DFT results

## Ni₁₀PdCo (No. 44), neutral Pd-on-Ni antisite defect (site 2 of 7), supercell of 36 atoms
DFT-r2SCAN results
average outward relaxation of the first-neighbor shell around the defect: 0.049 Å
maximum host-atom displacement: 0.072 Å

## NaBH₄ (sodium borohydride) (No. 137), (001)-oriented surface, 11.6 Å thick film
DFT-PBEsol results
surface formation energy: 0.16 J m⁻²

## Ni₇Sc₃P₄ (No. 12), Pt atom occupying a Ni lattice site (site 2 of 4), 1 in every 14 substituted
DFT-r2SCAN results
density of states N(E) averaged over approximately E_F ± 0.4 eV: 0.563 states/eV per atom

## (010) AuCsTe₂Se surface (No. 15), 13.2 Å thick film
DFT-r2SCAN results
IP: 4.08 eV

## Y2AlCo2Ir (C2/m)
DFT-PBEsol results
mean atomic volume: 16.1 A^3/atom

## NaLi2AsO4 (Pmn21)
r2SCAN+rVV10 results
calculated E_g^dir: 5.009 eV

## MoCs₂F₅ (No. 123), neutral F monovacancy (5-fold site), pure-element reservoirs, 32-atom supercell
DFT-PBEsol results
E_f: 5.40 eV

## FeLaSi (No. 129)
PBEsol+SOC results
density of states N(E) averaged over approximately E_F ± 0.4 eV: 0.917 states/eV per atom